Calculated properties

rhombohedral BaY₃Te₄ in R3̄m
functional: r²SCAN, for the best-conducting or the mean polarisation
remark: above a zero of ε1 at 1.93 eV that is too damped to count
energy of the first plasmon for the polarisation of highest conductivity or averaged over polarisations: 14.47 eV

orthorhombic BaCdGeS₄ in Fdd2
functional: r²SCAN+rVV10
K_0: 38 GPa

hexagonal mercurous iodide in P6₃/mmc
functional: HSE06+D3
theoretical minimum direct energy gap: 1.73 eV
calculated density: 7.61 g cm⁻³
energy relative to the most stable decomposition products: 40 meV per atom
experiment: HgI (tetragonal, I4/mmm): density = 7.7 g/cm³ (X-ray density)

LiCoO2 in Pnma, (001) surface, no spin
functional: r2SCAN meta-GGA
E_surf: 1.89 J m-2